Calculated properties

* third activated complex of the reaction in which HF splits the indium–arsenic bond of In(OH)2(H2O)-AsH2 (a cluster mimicking InAs) in aqueous solution, 4 further explicit waters, etchant at 1 mol/L, a path on which the metal first binds the new group; at this point: In-As breaks: ωB97M-V/SMD//B3LYP-D4 WBI of the In–As bond to the leaving group 0.12, IAO net charge q(In) of the central atom 1.59 e, net atomic charge of the leaving As from IAO population analysis 0.15 e
* HCl(ads) → Cl(ads) + H(ads) on PtSi(011) (Si termination, axes b < a < c) with 7.6 Pt nm⁻² preadsorbed, supercell area of 1.58 nm²: r²SCAN+rVV10//rev-vdW-DF2 (remark: the same calculation in rev-vdW-DF2 missed its lab check on clean surfaces' barriers; the layer has a lower arrangement that the search missed; the saddle has no imaginary mode on a rigid slab) apparent activation barrier, referenced to the gas-phase reactant -0.32 eV
* amorphous indium gallium oxide with an atomic In:Ga ratio of 1:2, O atom (neighbours Ga at 1.84 Å (which has 4 O), Ga at 1.90 Å (4 O), In at 2.11 Å (5 O); 2.45 Å from the defect) at an O vacancy (charge +2; the missing O was bonded to 2 In and 2 Ga; nearest metals Ga at 2.3 Å, In at 2.4 Å, Ga at 2.4 Å, In at 2.4 Å and Ga at 3.3 Å), broadening of 1 eV, energy axis shifted so the ZnO peak matches experiment: r²SCAN with half a core hole (remark: not checked against measurements; a learned potential made the glass) O K-edge absorption cross section at the 1st of 3 peaks 0.70 Mb, O K-edge absorption cross section at the 2nd of 3 peaks 0.96 Mb, maximum cross-section of the 3rd of 3 peaks in the O K-edge absorption spectrum 1.04 Mb
* a-InGaZnO (In:Ga:Zn = 2:3:1), O atom (neighbours Ga at 1.85 Å (which has 4 O), In at 2.09 Å (5 O), In at 2.21 Å (5 O); 2.16 Å from the defect) at an O vacancy (charge +1; the missing O was bonded to 1 In and 2 Ga; nearest metals Ga at 1.8 Å, In at 2.0 Å, Ga at 2.2 Å, Zn at 3.0 Å and In at 3.2 Å): HSE06 on r²SCAN geometries (remark: a learned potential made the glass; this form is never the stable one in HSE06) s contribution to the local spin moment in the PAW sphere 0.007 electrons, p contribution to the atom's net spin in its projector augmented-wave (PAW) sphere 0.058 electrons
* body-centered tetragonal niobium(IV) oxide (space group I41/a, #88), Mn at an interstitial site (Mn_{i}): r²SCAN (remark: this charge state isn't settled) closest manganese–oxygen distance, charge state +7 1.93 Å, closest manganese–oxygen distance, charge state +4 1.95 Å, closest manganese–oxygen distance, charge state +2 1.94 Å, closest manganese–oxygen distance, charge state +1 1.94 Å
* wurtzite AlN (space group P63mc), O on N's site next to S on N's site, charge +1, spin 1/2, about C1 symmetry, nucleus: S with 4 Al at 2.21 to 2.28 Å, part of the defect, 2.28 Å from the atom with the most spin: PBEsol on HSE06 geometries (remark: this charge is never the stable one; the isotropic part lacks core polarization) isotropic ³³S hyperfine constant 0.04 MHz, ³³S axial hyperfine coupling constant b (where A∥ = a + 2b) 0.05 MHz
* m-zirconium(IV) oxide, C-Cl pair (C_{O}–Cl_{O}), charge +3, on the O site with 3 Zr at 2.05 to 2.16 Å, atom: Cl with 6 Zr at 2.45 to 3.30 Å and 8 O at 2.74 to 3.09 Å, part of the defect: r²SCAN ΔSCF (remark: such values missed their lab check, which had only other elements) ΔEB(Cl 2p) relative to Cl_O (q = +1) 0.41 eV, initial-state term of ΔEB(Cl 2p) (reference: Cl on the O site, defect charge +1) 0.48 eV, final-state contribution to the Cl 2p core-level shift relative to Cl on the O site in charge state +1 -0.07 eV
* ZrSSe (Se-Zr-S from the bottom) on ZrSe2 bilayer in AbC CbA stacking, bottom-up stacking notation, uppercase anions, strained into a commensurate 1×1 cell: optB86b-vdW (remark: not checked against measurements; sensitive to the choice of valence shells) stacking energy ΔE_stack relative to the AbC AcB registry 71.89 meV per unit cell, vertical separation between the closest atomic planes of neighboring layers 3.586 Å
* Ge(100)-2×1 saturated with one OH and one H per dimer (OH groups aligned on one side of the row), band of the torsion of OH bonded to Ge (the higher in wavenumber of 2 such; one mode per cell) at the reacting site after the step O-H* + Hf(NEtMe)4 → O-Hf(NEtMe)3* + HNEtMe, 1.3 nm² surface cell: PBEsol (remark: not checked against measurements; the product may have lower forms) infrared band strength per cell for out-of-plane polarisation 0.0 km/mol
* the reaction Rh(CH2CHCH2)(CO)2* → Rh(CH2CHCH)(CO)2* + H* on Si-terminated MnP-type RhSi(011) (axes b < a < c) precovered with 12.6 H per nm², 1.58 nm² cell: RPBE//rev-vdW-DF2 (remark: the layer rearranges into a higher form than its reference, and a lower one may exist) apparent activation barrier, referenced to the gas-phase reactant 2.44 eV, coverage-induced shift of the transition-state energy from its clean-surface value, both relative to the gas phase 2.25 eV
* SiO2 on Si0.5Ge0.5(001) strained to Si, O atom (bonded to 2 Si at 1.65 Å with an angle of 127°; 2.5 Å from the defect's centre; 1.4 Å into the Si0.5Ge0.5 from the interface) at interstitial H (charge 0; spin moment 1 μB; 0.6 Å into the amorphous SiO2 from the interface) in a stack: PBEsol ΔSCF on HSE06 geometries (remark: atoms' shifts narrowly missed their lab check; one small model of the interface; the alloy is an ordered stand-in; includes a wider rearrangement of the stack) initial-state part of the defect-induced O 1s BE shift (same atom, with vs. without the defect) 0.38 eV, O 1s chemical shift due to final-state effects, relative to the same atom in the defect-free system -0.11 eV
* a vacancy of In beside an adatom of H in free-standing monolayer InSe: rev-vdW-DF2 thermodynamically stable charge state with the Fermi level at mid-gap 0.00 e